Q: What does DFT (PBEsol) give for GaTlSeTe (Cm, monoclinic)?
A: The Tl-site bond length averaged over the 6 nearest neighbours is 3.262 Å.

Task: estimate the PBE+D3(BJ) result for TlAuCl4 (C2/m, monoclinic).
Answer: Tl-site bond length averaged over the 6 nearest neighbours 2.658 Å